{"formula": "clean MgO(100) slab", "case": "surface Mg atom (bonded to 5 O, and to F of the adsorbate; 0.3 Å above the adsorbate-free surface's top heavy atom) beside reacted XeF2 (split into Xe (with no bond to the surface) and 2 × F (on Mg)), coverage 0.71 per nm²", "xc": "r2SCAN on r2SCAN+rVV10 geometries", "remark": "other products may be lower", "Q_Bader of Mg (ground state) [e]": 1.69, "Bader charge on core-ionised Mg, counting the hole's positive charge [e]": 2.28}
{"formula": "hydroxylated monoclinic HfO₂ (001) facet with 7.6 μ-OH groups per nm²", "case": "Mg atom (in C5H5Mg; bonded to 5 C, and to 3 O of the surface) of the adsorbed product of the step O-H* + MgCp2 → O-Mg(C5H5)* + CpH, coverage 0.95 per nm²", "xc": "r2SCAN on r2SCAN+rVV10 geometries", "remark": "the product may have lower forms", "Q_Bader of Mg (ground state) [e]": 1.67, "Bader charge on core-ionised Mg, counting the hole's positive charge [e]": 2.23, "increase in the adsorbate's Bader electron population with the core hole (an overestimate of the charge transfer)": 0.21}
{"formula": "amorphous Al2O3 with 7.2 F per nm²", "case": "Mg atom (bonded to 6 C, and to 2 F of the surface) of intact adsorbed MgCp2, coverage 0.90 per nm²", "xc": "r2SCAN on r2SCAN+rVV10 geometries", "remark": "one small patch, and a learned potential made the glass; the surface is metastable, as it has a lower form; partly dissociated, with a bond stretched by over 18%; a bond of the surface opens", "Q_Bader of Mg (ground state) [e]": 1.68, "Bader charge on core-ionised Mg, counting the hole's positive charge [e]": 2.19, "increase in the adsorbate's Bader electron population with the core hole (an overestimate of the charge transfer)": 0.10}
{"formula": "one Mg atom on suspended single-layer 1T-HfSe₂ with a closest-spaced pair of V_Se, one per face", "case": "where it lands", "xc": "r2SCAN+rVV10", "net atomic charge of Mg from Bader analysis [e]": 0.80, "shortest Mg-Se distance [Å]": 2.72, "shortest Mg-Hf distance [Å]": 3.05}